r²SCAN+U run on ZnV3O8 (Cm) finished: ⟨q_Bader⟩(Zn) = 1.44 e, ⟨q_Bader⟩(V) = 2.33 e, ⟨q_Bader⟩(O) = -1.05 e
r²SCAN run on Ag1 Bi3 O6 (#14) finished: ⟨q_Bader⟩(Ag) = 0.71 e, ⟨q_Bader⟩(Bi) = 2.13 e, ⟨q_Bader⟩(O) = -1.18 e
r²SCAN run on Ga5 Ir1 Ti1 (#123) finished: ⟨q_Bader⟩(Ti) = 1.24 e, ⟨q_Bader⟩(Ir) = -1.42 e, ⟨q_Bader⟩(Ga) = 0.04 e
r²SCAN run on ScCrRh6 (P4/mmm) finished: ⟨q_Bader⟩(Sc) = 1.60 e, ⟨q_Bader⟩(Cr) = 1.05 e, ⟨q_Bader⟩(Rh) = -0.44 e
r²SCAN run on Hg1 S2 Zn1 (#122) finished: ⟨q_Bader⟩(Hg) = 0.60 e, ⟨q_Bader⟩(Zn) = 0.97 e, ⟨q_Bader⟩(S) = -0.78 e
r²SCAN run on S3 Y6 Zn2 (#12) finished: ⟨q_Bader⟩(Y) = 1.51 e, ⟨q_Bader⟩(Zn) = -1.96 e, ⟨q_Bader⟩(S) = -1.72 e
r²SCAN+rVV10 run on As1 Ba4 I2 P1 (#10) finished: ⟨q_Bader⟩(Ba) = 1.36 e, ⟨q_Bader⟩(As) = -1.87 e, ⟨q_Bader⟩(P) = -1.91 e, ⟨q_Bader⟩(I) = -0.82 e
r²SCAN run on Co1 Ru2 Zr3 (#123) finished: ⟨q_Bader⟩(Zr) = 1.48 e, ⟨q_Bader⟩(Co) = -1.25 e, ⟨q_Bader⟩(Ru) = -1.59 e
r²SCAN+rVV10 run on RbTlBeCl4 (P21/m) finished: ⟨q_Bader⟩(Rb) = 0.86 e, ⟨q_Bader⟩(Tl) = 0.78 e, ⟨q_Bader⟩(Be) = 1.72 e, ⟨q_Bader⟩(Cl) = -0.84 e
r²SCAN+U run on perovskite InCrO3 finished: ⟨q_Bader⟩(In) = 1.97 e, ⟨q_Bader⟩(Cr) = 1.87 e, ⟨q_Bader⟩(O) = -1.28 e
r²SCAN run on Cu3 S2 Se2 Ta1 (#35) finished: ⟨q_Bader⟩(Cu) = 0.42 e, ⟨q_Bader⟩(Ta) = 1.77 e, ⟨q_Bader⟩(Se) = -0.68 e, ⟨q_Bader⟩(S) = -0.83 e
r²SCAN run on TiFeGa2 (P4/mmm) finished: ⟨q_Bader⟩(Ti) = 1.22 e, ⟨q_Bader⟩(Fe) = -0.14 e, ⟨q_Bader⟩(Ga) = -0.54 e
r²SCAN+rVV10 run on Br1 Cl5 In6 (#12) finished: ⟨q_Bader⟩(In) = 0.75 e, ⟨q_Bader⟩(Br) = -0.69 e, ⟨q_Bader⟩(Cl) = -0.76 e
r²SCAN run on As12 Ni16 Tm5 Zr3 (#189) finished: ⟨q_Bader⟩(Tm) = 1.69 e, ⟨q_Bader⟩(Zr) = 1.63 e, ⟨q_Bader⟩(Ni) = -0.17 e, ⟨q_Bader⟩(As) = -0.88 e
r²SCAN+rVV10 run on Ag1 Br5 Cs6 (#12) finished: ⟨q_Bader⟩(Cs) = 0.82 e, ⟨q_Bader⟩(Ag) = -0.71 e, ⟨q_Bader⟩(Br) = -0.84 e
r²SCAN+rVV10 run on C16H28N10NiO10 (#2) finished: ⟨q_Bader⟩(Ni) = 1.36 e, ⟨q_Bader⟩(C) = 0.65 e, ⟨q_Bader⟩(O) = -1.27 e, ⟨q_Bader⟩(N) = -0.86 e, ⟨q_Bader⟩(H) = 0.34 e
r²SCAN run on Ca5 Ga2 Sb1 (#140) finished: ⟨q_Bader⟩(Ca) = 1.29 e, ⟨q_Bader⟩(Ga) = -2.03 e, ⟨q_Bader⟩(Sb) = -2.38 e
r²SCAN run on Bi1 Pd5 Sn1 (#123) finished: ⟨q_Bader⟩(Pd) = -0.28 e, ⟨q_Bader⟩(Sn) = 0.78 e, ⟨q_Bader⟩(Bi) = 0.62 e
r²SCAN run on Pd2RhS4 (Imma) finished: ⟨q_Bader⟩(Pd) = 0.44 e, ⟨q_Bader⟩(Rh) = 0.61 e, ⟨q_Bader⟩(S) = -0.37 e
r²SCAN run on Ba2 Cd1 O6 U1 (#225) finished: ⟨q_Bader⟩(Ba) = 1.62 e, ⟨q_Bader⟩(Cd) = 1.34 e, ⟨q_Bader⟩(U) = 2.90 e, ⟨q_Bader⟩(O) = -1.25 e
r²SCAN run on Cu1 Pt5 Sc4 (#123) finished: ⟨q_Bader⟩(Sc) = 1.68 e, ⟨q_Bader⟩(Pt) = -1.38 e, ⟨q_Bader⟩(Cu) = 0.21 e
r²SCAN run on Bi2 O5 Sr2 (#11) finished: ⟨q_Bader⟩(Sr) = 1.63 e, ⟨q_Bader⟩(Bi) = 1.65 e, ⟨q_Bader⟩(O) = -1.31 e
r²SCAN run on Nb1 Pd5 (#155) finished: ⟨q_Bader⟩(Nb) = 1.50 e, ⟨q_Bader⟩(Pd) = -0.30 e
r²SCAN+rVV10 run on Br10 O4 Pb9 (#85) finished: ⟨q_Bader⟩(Pb) = 1.27 e, ⟨q_Bader⟩(O) = -1.24 e, ⟨q_Bader⟩(Br) = -0.65 e